## O-precovered Ru(0001) (0.25 ML, hcp sites, 2×2), surface Ru atom (bonded to H, O and 9 Ru; 1.1 Å below the adsorbate-free surface's top heavy atom) beside the adsorbed product of the step Ru(EtCp)2 → C14H17Ru* + H* (Ru(EtCp)2 dissociates at a C-H bond of an ethyl's CH3), at a coverage of 0.99/nm²
r²SCAN+rVV10 results
remark: the product may have lower forms
bonded Ru–H distance: 1.90 angstrom
bonded Ru–O distance: 2.02 angstrom
shortest Ru–Ru bond length: 2.59 angstrom
maximum bond distance r<sub>max</sub>(Ru–Ru): 2.81 angstrom